First-principles data

Ge₃SnO₈ (#10) was studied in GGA-PBEsol, where its volumetric mass density equals 6.366 g/cm^3, its nearest-neighbor distance averaged over all atoms equals 1.911 Å, its lattice parameter a equals 4.500 Å, its b lattice parameter equals 2.975 Å, its lattice parameter c equals 9.052 Å and its conventional unit-cell parameter β equals 90.33 °.

MnPtTe₂ (#164) was studied in GGA-PBE, where its volumetric mass density equals 9.411 g/cm^3, its nearest-neighbor distance averaged over all atoms equals 2.832 Å, its lattice parameter a equals 4.268 Å, its lattice parameter c equals 5.651 Å and its mean distance d_avg of the 8 nearest atoms from the Mn site equals 2.835 Å.

Within GGA-PBEsol, Ge7C (P-43m) is found to have a volumetric mass density of 5.444 g/cm^3, a nearest-neighbor distance averaged over all atoms of 2.229 Å, a lattice parameter a of 5.415 Å and a mean distance d_avg of the 4 nearest atoms from the C site of 2.106 Å.

Within rVV10, FeCl₂ (#12) (remark: not the ground state) is found to have a volumetric mass density of 3.296 g/cm^3, a nearest-neighbor distance averaged over all atoms of 2.477 Å, a lattice parameter a of 6.316 Å, a b lattice parameter of 3.510 Å, a lattice parameter c of 6.144 Å and a conventional unit-cell parameter β of 110.3 °. In the lab, FeCl2 (R-3m) shows a density of 3.2 g/cm³.

Within GGA-PBEsol, Pb2STe (P4/mmm) is found to have a volumetric mass density of 7.987 g/cm^3, a nearest-neighbor distance averaged over all atoms of 3.097 Å, a lattice parameter a of 4.379 Å, a lattice parameter c of 6.224 Å and a minimum nearest-neighbour distance for Pb of 3.097 Å.

Pt2GeSi (P21) was studied in LDA, where its volumetric mass density equals 13.34 g/cm^3, its nearest-neighbor distance averaged over all atoms equals 2.424 Å, its lattice parameter a equals 4.892 Å, its b lattice parameter equals 4.613 Å, its lattice parameter c equals 5.921 Å and its conventional unit-cell parameter β equals 113.9 °.

Within GGA-PBEsol, SbSe₃ (#123) is found to have a volumetric mass density of 6.311 g/cm^3, a nearest-neighbor distance averaged over all atoms of 2.811 Å, a lattice parameter a of 2.889 Å, a lattice parameter c of 11.31 Å and a mean distance d_avg of the 6 nearest atoms from the Sb site of 2.879 Å.

Within GGA-PBEsol, Al4PSb3 (Pmm2) is found to have a volumetric mass density of 3.901 g/cm^3, a nearest-neighbor distance averaged over all atoms of 2.526 Å, a lattice parameter a of 4.237 Å, a b lattice parameter of 8.492 Å, a lattice parameter c of 5.965 Å and a mean distance d_avg of the 4 nearest atoms from the Al site of 2.597 Å.

KBaSnNbO6 (F-43m) was studied in r²SCAN, where its volumetric mass density equals 5.966 g/cm^3, its nearest-neighbor distance averaged over all atoms equals 2.178 Å, its lattice parameter a equals 8.138 Å and its mean distance d_avg of the 6 nearest atoms from the Sn site equals 2.075 Å.

Pb₂HfTiO₆ (#123) was studied in GGA-PBE, where its volumetric mass density equals 9.091 g/cm^3, its nearest-neighbor distance averaged over all atoms equals 2.161 Å, its lattice parameter a equals 4.082 Å, its lattice parameter c equals 8.076 Å and its mean distance d_avg of the 6 nearest atoms from the Hf site equals 2.062 Å.

LiIn (#221) was studied in GGA-PBEsol, where its volumetric mass density equals 5.382 g/cm^3, its nearest-neighbor distance averaged over all atoms equals 2.900 Å, its lattice parameter a equals 3.349 Å and its mean distance d_avg of the 8 nearest atoms from the Li site equals 2.900 Å. In the lab, LiIn (Fd-3m) shows a density of 5.158 g/cm³ (single crystal, 293 K).

Within GGA-PBE, In₄NAs₃ (#65) is found to have a volumetric mass density of 6.866 g/cm^3, a nearest-neighbor distance averaged over all atoms of 2.660 Å, a lattice parameter a of 8.079 Å, a b lattice parameter of 11.02 Å, a lattice parameter c of 3.793 Å and a mean distance d_avg of the 6 nearest atoms from the N site of 2.556 Å.

BaLaBi (#139) was studied in GGA-PBE, where its volumetric mass density equals 6.648 g/cm^3, its nearest-neighbor distance averaged over all atoms equals 3.562 Å, its lattice parameter a equals 5.061 Å, its lattice parameter c equals 18.93 Å and its mean distance d_avg of the 13 nearest atoms from the Ba site equals 4.108 Å.

γ''-NbNi₃ (#139) was studied in GGA-PBEsol, where its volumetric mass density equals 9.383 g/cm^3, its nearest-neighbor distance averaged over all atoms equals 2.538 Å, its lattice parameter a equals 3.590 Å, its lattice parameter c equals 7.388 Å and its mean distance d_avg of the 12 nearest atoms from the Nb site equals 2.563 Å. When NbNi3 (I4/mmm) is measured, a = 3.624, c = 7.406 Å (γ'' (body-centred tetragonal)).

Within GGA-PBE, LaPb2TaO6 (Amm2) is found to have a volumetric mass density of 7.391 g/cm^3, a nearest-neighbor distance averaged over all atoms of 2.089 Å, a lattice parameter a of 8.063 Å, a b lattice parameter of 6.566 Å, a lattice parameter c of 7.047 Å and a mean distance d_avg of the 6 nearest atoms from the La site of 2.435 Å.

WMoS4 (Pm) was studied in PBE+D3(BJ), where its volumetric mass density equals 6.426 g/cm^3, its nearest-neighbor distance averaged over all atoms equals 2.409 Å, its lattice parameter a equals 5.686 Å, its b lattice parameter equals 3.184 Å, its lattice parameter c equals 11.65 Å and its conventional unit-cell parameter β equals 90.05 °.